First-principles data

When a Ga atom (neighbours O at 1.81, 1.81 and 1.87 Å; nearest metal Zn at 2.82 Å; 1.55 Å from the defect) with the most spin in its sphere at an O vacancy (charge +1; the missing O was bonded to 2 In, 1 Ga and 1 Zn; nearest metals Ga at 1.5 Å, Zn at 2.0 Å, In at 2.1 Å, In at 2.6 Å and Zn at 3.3 Å) in a-InGaZnO4 obtained at a quenching rate of 3 K ps⁻¹ is calculated with r2SCAN meta-GGA (remark: a learned potential made the glass; this form is never the stable one in HSE06), the net s spin on the atom (in its PAW sphere) is 0.057 electrons, the net p spin on the atom (in its PAW sphere) is 0.079 electrons and the net d spin on the atom (in its PAW sphere) is 0.011 electrons.